Simulation summary

tetragonal Ta2Se (001) deposited on NaCl-type HoN (100)
functional: r²SCAN+rVV10 with HSE06 band edges
remark: this method failed a lab check: a barrier's change between two metals on one substrate; 4f levels left out
n-SBH: 0.43 eV
p-SBH: 0.40 eV

cubic YPd3 (100) deposited on sodalite-type Ca4Al6O13 (100)
functional: r²SCAN+rVV10 with HSE06 band edges
remark: this method failed a lab check: a barrier's change between two metals on one substrate
n-SBH: 0.92 eV
p-SBH: 4.67 eV